Calculated properties

Q: What does optB88-vdW//r2SCAN+rVV10 give for the reaction MoF6 → MoF5* + F* on aminated m-HfO₂(001) with 3.8 bridging NH₂/nm² and 3.8 bridging OH/nm² (1.06 nm² of surface per supercell) (remark: r2SCAN+rVV10 missed its lab check on barriers; includes a surface proton's move; other bonds change too; the slab has a lower form)?
A: The ΔE‡ (from the adsorbed state) is 0.27 eV.

Task: estimate the r2SCAN+rVV10 result for the reaction Mo(C6H6)2 → Mo(C6H6)* + C6H6 on TiN(111), with a full layer of O in the places of the next N, and H on one O in three (0.93 nm² cell) (remark: this method missed its lab check on barriers; a lower path may exist; a structure isn't fully relaxed).
Answer: ΔE‡ (from the adsorbed state) 1.78 eV and TS energy relative to separated reactants 0.76 eV